low-density amorphous InGaZnO4 (5.53 g/cm³), 96 O atoms, defect-free quenched configuration #5 | r²SCAN (remark: not checked against measurements; a learned potential made the glass) | mean initial-state ΔE_B(O 1s) for the 7 sites with 2 Ga + 1 Zn coordination (zero at the mean of all O sites): 0.15 eV | mean initial-state ΔE_B(O 1s) for the 6 sites with 1 Ga + 2 Zn coordination (zero at the mean of all O sites): 0.10 eV | mean initial-state ΔE_B(O 1s) for the 7 sites with 1 Ga + 3 Zn coordination (zero at the mean of all O sites): -0.13 eV | mean initial-state ΔE_B(O 1s) for the 10 sites with 2 In + 1 Ga coordination (zero at the mean of all O sites): -0.06 eV | average initial-state O 1s binding energy shift of the 9 atoms coordinated by 2 In, 1 Ga and 1 Zn relative to the overall O average: 0.31 eV | mean initial-state ΔE_B(O 1s) for the 4 sites with 2 In + 1 Zn coordination (zero at the mean of all O sites): -0.45 eV